DFT results

Task: estimate the mBEEF result for CaSr4Ba (space group No. 123) (remark: doubtful: it includes the strain energy of another functional's geometry).
Answer: E_f 0.03 eV/atom

Task: estimate the SCAN+rVV10 result for Sc7Hf2 (space group P-31m) (remark: doubtful: it includes the strain energy of another functional's geometry).
Answer: E_f 0.07 eV/atom

Task: estimate the TM result for Sr2CN2ClBr (space group No. 8) (remark: doubtful: it includes the strain energy of another functional's geometry).
Answer: E_f -1.62 eV/atom

Q: What does r2SCAN+D3(BJ) give for tetragonal TiCaO3 perovskite (remark: doubtful: it includes the strain energy of another functional's geometry)?
A: The E_f is -3.49 eV/atom.
In experiments on TiCaO3 (Pnma), the formation enthalpy is -1660.6 kJ/mol (298 K).